First-principles data

gaseous SbH2Ph, name: dihydrido(phenyl)antimony by G0W0@ωB97X-D3(BJ)//ωB97X-D3(BJ) (remark: not checked against measurements) → ionization energy of occupied level 14, counted from the highest, degenerate levels grouped 23.5 eV, ionization energy of occupied level 15, counted from the highest, degenerate levels grouped 26.4 eV